First-principles data

## AlPd3La2Si4 in P-4m2, #115, (001) face, Pd termination above 2 Si
r²SCAN results
work function: 4.60 eV

## AgCuCdSiTe4 in I-4, Li on Cd's site
r2SCAN+rVV10 with HSE06 band edges results
(0/-) charge transition level above the VBM: 0.04 eV
(0/-) charge transition level below the CBM: 1.13 eV

## MnCuP2Se6 in C2, #5
r2SCAN+rVV10 results
area-normalized exfoliation energy: 17.4 meV/Å^2
energy of exfoliation: 59 meV per atom
monolayer DOS at E_F: 0.18 per eV per atom
monolayer band overlap: 0.04 eV

## rutile SnO2 in P42/mnm, #136, F atom occupying an O lattice site complexed with a Sn monovacancy
HSE results
remark: the host may rearrange around F_O–v_Sn(0); F_O–v_Sn can rearrange into a lower defect; v_Sn(0) can rearrange into a lower defect; the host may rearrange around v_Sn(0); v_Sn can rearrange into a lower defect
association energy (positive if bound) for neutral defects: 2.78 eV

## Al2InAs3 in Cc, #9, Al self-interstitial, optimal growth conditions for forming the defect
r2SCAN+rVV10 with HSE06 band edges results
remark: further charges may be stable
defect formation energy at mid-gap: 3.56 eV

## LaPtIn in P-62m, (11-21) surface, ending in half a plane of PtIn over 2 Pt
r²SCAN results
work function: 3.65 eV

## Ca6SnO8 in Fm-3m, interstitial O
HSE results
(-/2-) charge transition level above the VBM: 4.12 eV
(-/2-) charge transition level below the CBM: 0.79 eV

## wurtzite ZnTe, F atom occupying a Te lattice site
HSE results
(+/-) charge transition level above the VBM: 1.38 eV
(+/-) charge transition level below the CBM: 0.96 eV